Computed values

| formula | system | functional | remark | result |
|---|---|---|---|---|
| gaseous ZnH(OiPr) | name: hydrido(isopropoxo)zinc | binary-encounter-Bethe (BEB) theory on Hartree-Fock orbitals with an ωB97M-V threshold | not checked against measurements | Maxwell-averaged electron ionisation rate coefficient ⟨σv⟩ at T_e = 2 eV 3.1e-16 m³/s; Maxwell-averaged electron ionisation rate coefficient ⟨σv⟩ at T_e = 3 eV 2.4e-15 m³/s; Maxwell-averaged electron ionisation rate coefficient ⟨σv⟩ at T_e = 5 eV 1.6e-14 m³/s; Maxwell-averaged electron ionisation rate coefficient ⟨σv⟩ at T_e = 10 eV 8.4e-14 m³/s |
| reaction Co(acac)3(g) + SiH4(g) → CoSi(s) + 9/4 CH3CHCHC(CH3)O(g) + 15/4 CO(g) + 7/2 H2(g) | acac: acetylacetonate | ωB97M-V with measured sublimation enthalpies and rev-vdW-DF2's formation energy of the solid | this method missed its lab check | heat of reaction at 298 K (ΔH) 2.82 eV |
| Y_Hf substitutional defect in the Ti₃AlC(001)/m-HfO₂(001)/Ti₃AlC(001) heterostructure | interface 1, 2.9 Å from the electrode's outer plane, site bound to 6 O, 7.5×10¹³ /cm² | hybrid DFT (HSE06) | one site in one model; run without spin; only its sign was checked against measurements | ΔΦ_B,n (> 0 when the effective work function increases) 0.14 eV |
| C₂H₄* -> CH₂CH* + H* on RhSi(011) with the MnP structure, Si-terminated, in the b < a < c setting | - | harmonic transition-state theory on RPBE//rev-vdW-DF2 | - | log10(k_1/s⁻¹), forward step, T = 200 °C 2.4; log10(k_1/s⁻¹), forward step, T = 300 °C 4.2; log10(k_1/s⁻¹), forward step, T = 400 °C 5.5; log10 of the reverse rate constant in s⁻¹ at 300 °C, per site at unit coverages 4.9; log10 of the probability of reaction per surface impingement from the gas at 300 °C -8.6 |
| Si–Si bond cleavage in the silicon cluster model SiH₃-SiH₃ by HF₂⁻ in aqueous solution | 3 additional explicit water molecules, 1 M etchant, associative mechanism | ωB97M-V/SMD//B3LYP-D4 | this method missed its lab check; no saddle was found, so a constrained structure stands in for it | relative electronic energy of TS2 (Si–Si scission, separated reactants = 0) 46.3 kJ mol⁻¹ |
| F-decorated O vacancy near the interface of amorphous HfO₂ on amorphous In₂O₃ | 5.4 angstroms inside the HfO₂ (amorphous) from interface 1 | hybrid DFT (HSE06) | one site in one model; not checked against measurements | binding energy of F relative to a free F atom (positive if bound), charge state +1 before and after binding 7.17 eV |
| the gas-phase reaction HfI4 + Si(NH2)3 → HfI3 + SiI(NH2)3 | second reactant: a molecular model of a K centre, which is a threefold Si with an unpaired electron; surface modeled: silicon nitride | PBE0-D3(BJ)//ωB97X-D3(BJ) | not checked against measurements; the pair has a much lower bound form, so the molecule may stay on the site instead; strong spin-orbit coupling is left out | reaction enthalpy ΔH_r (298 K) 10.5 kJ mol⁻¹ |
| Mg-Zr co-doped wurtzite AlN with 4.17% Mg and 4.17% Zr on the cation sites | stress-free, Al₄₄Mg₂Zr₂N₄₈ SQS supercell, one configuration | hybrid DFT (HSE06) | the same calculation in r2SCAN+rVV10 missed its lab check | ion-clamped dielectric constant perpendicular to c 4.27; ε_∞ parallel to c 4.47 |